According to N12, Mg$_{3}$AsCl$_{3}$ [Pm-3m] has a static dielectric constant of 18.5.
According to GGA-PBEsol, NbSbP2O10 [P4mm] (+0.8% isotropic strain within the (001) plane) (remark: doubtful) has a static dielectric constant of 12.8.
When TeO2 (P41212) is measured, the static permittivity is 23.4 (single crystal, 298 K). According to r²SCAN, TeO2 [Fdd2] has a static dielectric constant of 17.2.
At the GGA-PBEsol level, NaYSeTe [I2$_{1}$2$_{1}$2$_{1}$] (+1.6% biaxial strain in the (001) plane) shows a static dielectric constant of 14.7.
According to r²SCAN, RbKBr2F2 [Cmcm] (-1.5% biaxial strain in the (100) plane) has a static dielectric constant of 7.7.
At the r²SCAN level, Sn$_{3}$Pb$_{5}$O$_{12}$ [P1] (remark: doubtful) shows a static dielectric constant of 23.8.
According to GGA-PBEsol, Mg2Cd3S5 [Imm2] has a static dielectric constant of 8.3.
According to r²SCAN, Cd$_{2}$Zn$_{2}$S$_{3}$Se [Cmm2] (+3.6% uniaxial strain along [010]) has a static dielectric constant of 9.5.
In experiments on BaO (Fm-3m), the static permittivity is 34 (rocksalt). At the GGA-PBEsol level, rock-salt BaO (remark: doubtful: two programs disagree under PBEsol) shows a static dielectric constant of 112.4.
According to r²SCAN, BaCaMgTe$_{3}$ [Cmcm] (-1.5% biaxial strain in the (100) plane) has a static dielectric constant of 12.2.
Experiment gives unstrained Y2O3 (Ia-3) a static permittivity of 15 (approximate value). According to GGA-PBEsol, A-type Y2O3 [P-3m1] (+0.8% biaxial strain in the (0001) plane) has a static dielectric constant of 19.9.
At the r²SCAN level, Ga$_{2}$BP$_{3}$ [Cmc2$_{1}$] (+0.75% uniaxial strain along [010]) shows a static dielectric constant of 11.1.
According to r²SCAN, RbNaMgO$_{2}$ [C2/c] (at 10 GPa) has a static dielectric constant of 8.1.
At the r²SCAN level, CaYAgTe$_{3}$ [Cmcm] (remark: doubtful) shows a static dielectric constant of 19.6.
According to r²SCAN, KMgCdInSe$_{2}$S$_{2}$ [C2] has a static dielectric constant of 8.3.
At the r²SCAN level, NaIrS$_{2}$ [R-3m] shows a static dielectric constant of 11.5.
According to r²SCAN, Ga3BP3Sb [Amm2] (remark: doubtful) has a static dielectric constant of 12.0.
At the GGA-PBEsol level, Sr5Se4Te [Immm] (+1.2% uniaxial strain along [001]) shows a static dielectric constant of 12.0.
At the GGA-PBEsol level, GaAl2P2Sb [I-4m2] (remark: doubtful) shows a static dielectric constant of 13.0.
According to GGA-PBEsol, Be2ZnSe3 [Cc] (+2.4% biaxial strain in the (001) plane) has a static dielectric constant of 9.0.
According to r²SCAN, In4SnO8 [C2/m] has a static dielectric constant of 10.3.
According to N12, CaTiIrIn [F-43m] (remark: doubtful) has a static dielectric constant of 46.0.
According to r²SCAN, RbTlHgS$_{2}$ [P2/c] has a static dielectric constant of 9.5.
According to GGA-PBEsol, CdCN$_{2}$ [R-3m] (+1.5% uniaxial strain along [11-20]) has a static dielectric constant of 12.3.